Task: estimate the r²SCAN with the gap of HSE06, with independent particles result for ordered Sn<sub>0.125</sub>Ge<sub>0.75</sub>Si<sub>0.125</sub> (#121).
Answer: k<sub>film</sub>(365 nm) 2.16 and film refractive index at 365 nm 4.21

Task: estimate the PBEsol result for Y<sub>2</sub>RhAg (#225).
Answer: enthalpy of formation -0.56 eV atom⁻¹

Q: What does PBEsol give for a (31-1)-oriented surface of ScZr<sub>3</sub>N<sub>3</sub> (#8)?
A: The surface energy is 1.63 J m⁻².

Task: estimate the r²SCAN+rVV10 result for CuAl<sub>2</sub> (#64).
Answer: net magnetization 0.00 Bohr magnetons per atom

Task: estimate the PBEsol result for Ta4Ge3As5 (P-42m).
Answer: volume per atom 16.8 Å3/atom

Q: What does Boltzmann equation in r²SCAN give for HgBe4Te4Se (R3m) (temperature: 300)?
A: The orientation-averaged phonon thermal conductivity at room temperature from r²SCAN Boltzmann transport calculations is 5.85 W/m·K, the κ<sub>lat</sub> along the lowest-conductivity axis (T = 300 K, r²SCAN) is 1.31 W/m·K, the r2SCAN anisotropy ratio (max/min) of the lattice thermal conductivity κ<sub>L</sub> at room temperature is 6.2, the mean relative phonon linewidth at room temperature (r2SCAN) is 2.2 % and the relative coherence contribution to the lattice thermal conductivity at room temperature (BTE, r2SCAN) is 1.70 %.

Task: estimate the HSE06 result for ordered Ge<sub>0.25</sub>Si<sub>0.75</sub>C (#26).
Answer: enthalpy of formation -0.10 eV atom⁻¹

Q: What does r²SCAN+rVV10 give for a (010)-oriented surface of CsRbMgCd<sub>2</sub>Te<sub>4</sub> (#46)?
A: The surface energy is 0.33 J m⁻².